Simulation summary

According to r2SCAN+D4, B1 O3 P1 Sr3 (space group P6_3/mmc, No. 194) has an enthalpy of formation of -2.6 eV per atom.
At the PET-OMAD-S (machine-learned potential) level, C1 N2 Zr3 (space group Cm, No. 8) shows a lowest Γ-point phonon frequency excluding acoustic modes (imaginary reported as negative) of 150.1 cm^-1.